rVV10 run on TlSnCl3 (thallium trichlorostannate) (space group R-3) finished: lowest zone-center optical phonon frequency (negative if imaginary) = 34.87 1/cm
PET-MAD-S 1.6 (machine-learned potential) run on PdLaSi (space group P-6m2), -2.4% [1-100] uniaxial strain finished: lowest zone-center optical phonon frequency (negative if imaginary) = 100.4 1/cm
HSE06 hybrid DFT run on NiCd (space group Pnma) finished: lowest zone-center optical phonon frequency (negative if imaginary) = 50.63 1/cm
DFT (PBEsol) run on PbGe4C (space group P3m1) finished: lowest zone-center optical phonon frequency (negative if imaginary) = 21.64 1/cm
DFT (PBEsol) run on Sr2Ca2Sb2S (space group I4/mmm) finished: lowest zone-center optical phonon frequency (negative if imaginary) = 46.98 1/cm
SevenNet-0 (machine-learned potential) run on MoCaB4 (space group P6/mmm) finished: lowest zone-center optical phonon frequency (negative if imaginary) = -252.3 1/cm
PET-OMAD-S (machine-learned potential) run on α-PbO2-type GeO2 (space group Pbcn), +1.8% shear strain between [001] and [010] finished: lowest zone-center optical phonon frequency (negative if imaginary) = 185.5 1/cm
SevenNet-l3i5 (machine-learned potential) run on MgPt2In (space group I4/mmm), +3% biaxial strain in the (001) plane finished: lowest zone-center optical phonon frequency (negative if imaginary) = 89.78 1/cm
DFT (PBEsol) run on In3BP4 (space group Pmm2) finished: lowest zone-center optical phonon frequency (negative if imaginary) = 55.14 1/cm
DFT (PBEsol) run on CdCaGe (space group P4/nmm) finished: lowest zone-center optical phonon frequency (negative if imaginary) = 85.38 1/cm
DFT (PBEsol) run on AlInTiSc (space group I4/mmm), cell parameters taken from ZrScInAl finished: lowest zone-center optical phonon frequency (negative if imaginary) = 97.51 1/cm
r2SCAN meta-GGA run on Nb3B4 (space group Immm), (100) in-plane biaxial strain of -2.4%, no out-of-plane cell relaxation finished: lowest zone-center optical phonon frequency (negative if imaginary) = 207.5 1/cm
r2SCAN meta-GGA run on stannite CZGeS, +2.4% [001] uniaxial strain finished: lowest zone-center optical phonon frequency (negative if imaginary) = 83.45 1/cm
optPBE-vdW run on MnFe2Ru (space group I4/mmm) finished: lowest zone-center optical phonon frequency (negative if imaginary) = 120.0 1/cm
PET-MAD-S 1.6 (machine-learned potential) run on ordered InP0.75As0.25 (space group P3m1) finished: lowest zone-center optical phonon frequency (negative if imaginary) = 41.15 1/cm
r2SCAN meta-GGA run on CaBi2HfO6 (space group R3) finished: lowest zone-center optical phonon frequency (negative if imaginary) = 72.06 1/cm
HSE06 hybrid DFT run on ZnPtBaGe2 (space group I-4m2) finished: lowest zone-center optical phonon frequency (negative if imaginary) = 13.22 1/cm
SevenNet-l3i5 (machine-learned potential) run on Cd2NaCsSb2 (space group P-3m1) finished: lowest zone-center optical phonon frequency (negative if imaginary) = 36.18 1/cm
r2SCAN meta-GGA run on Ba2Au3Ge (space group Pmm2) finished: lowest zone-center optical phonon frequency (negative if imaginary) = 45.46 1/cm
r2SCAN+D3(BJ) run on AgYS2 (space group I41/amd) finished: lowest zone-center optical phonon frequency (negative if imaginary) = -32.44 1/cm, average high-frequency dielectric constant = 7.010, orientationally averaged refractive index in the long-wavelength limit = 2.648, optical anisotropy Δn (n_e − n_o) = -0.167
HSE06 hybrid DFT run on InTi2Hf3 (space group Cmmm) finished: lowest zone-center optical phonon frequency (negative if imaginary) = 93.29 1/cm
r2SCAN+D3(BJ) run on 1T-stannic selenide, under +2.25% shear between [11-20] and [0001] finished: lowest zone-center optical phonon frequency (negative if imaginary) = 121.8 1/cm
HSE06 hybrid DFT run on Al3InP3Sb (space group Pmm2), +3% (001) biaxial strain finished: lowest zone-center optical phonon frequency (negative if imaginary) = 69.49 1/cm
HSE06 hybrid DFT run on TlLi3 (space group Fm-3m), (111) in-plane biaxial strain of +1%, no out-of-plane cell relaxation finished: lowest zone-center optical phonon frequency (negative if imaginary) = 176.5 1/cm
r2SCAN meta-GGA run on MnO (manganous oxide) (space group P63mc) (remark: not the ground state) finished: lowest zone-center optical phonon frequency (negative if imaginary) = 60.14 1/cm
r2SCAN meta-GGA run on ordered Mg0.8Cd0.2Te (space group R3m) finished: lowest zone-center optical phonon frequency (negative if imaginary) = 24.18 1/cm, Tr(κ_L)/3 at 300 K = 7.565 W m⁻¹ K⁻¹, 300 K lattice thermal conductivity (LTC) transverse to the c axis = 8.842 W m⁻¹ K⁻¹, average κ_L at 300 K (isotopically pure) = 7.850 W m⁻¹ K⁻¹
optB88-vdW run on ZnAgNi2 (space group Fm-3m), at 16 GPa finished: lowest zone-center optical phonon frequency (negative if imaginary) = 194.7 1/cm
DFT (PBEsol) run on Ga2Se2Te (space group I41md), +3% (100) biaxial strain finished: lowest zone-center optical phonon frequency (negative if imaginary) = 33.35 1/cm, average high-frequency dielectric constant = 7.013, orientationally averaged refractive index in the long-wavelength limit = 2.648
DFT (PBEsol) run on AlGa5P2As4 (space group R3), +3.6% [1-100] uniaxial strain finished: lowest zone-center optical phonon frequency (negative if imaginary) = 59.94 1/cm
DFT (PBEsol) run on ordered PbS0.5Se0.5 (space group C2/m), -2% (001) biaxial strain finished: lowest zone-center optical phonon frequency (negative if imaginary) = 44.56 1/cm
DFT (PBEsol) run on Cu2SiS3 (space group Cmc21), -2% (001) biaxial strain finished: lowest zone-center optical phonon frequency (negative if imaginary) = 70.26 1/cm
DFT (PBEsol) run on Zn4CdSe2Te3 (space group R3m), +2% uniaxial deformation along [1-100], cell otherwise fixed finished: lowest zone-center optical phonon frequency (negative if imaginary) = 25.77 1/cm